DFT results

We ran DFT (PBE) on a (11$\bar{2}$0) slab of Al1 N2 Sc1 in P3m1 (6.7 Å thick film) and found that its mean nearest-neighbour distance is 1.898 Å, its geometric slab thickness excluding atomic radii is 5.240 Å and its separation of the closest pair of atoms is 1.821 Å.
We ran rev-vdW-DF2 on an isolated sheet of Hf1 Se4 V1 in C2/m (number of layers: 1) and found that its mean nearest-neighbour distance is 2.559 Å, its thickness between the outermost atoms is 3.228 Å, its unit-cell parameter a is 3.551 Å and its b-axis lattice constant is 6.170 Å.